Computed values

crystal	system	functional	shortest Nb-Nb distance within the cluster [Å]	shortest distance to a surface F atom [Å]	net Bader charge on the cluster [e]	net Hirshfeld spin moment on the cluster [μB]	adhesion energy against the free cluster frozen in this shape (positive if bound) [eV]
a 6-atom Nb cluster on α-cristobalite SiO2(101) with 4.9 F per nm²	lowest heaped or upright form	r2SCAN+rVV10	2.25	2.23	1.39	0.1	2.55